Formula, Case, Theory, Remark, max. O displacement from ideal site [Å]
rutile TiO2 codoped with 1 Zn_Ti and 2 Sb_Ti per 16 f.u., "lowest-energy configuration found, zero stress, space group P1", r2SCAN+rVV10, not checked against measurements; the rutile cell can't hold a distortion that may lower it; its symmetry isn't settled, 0.10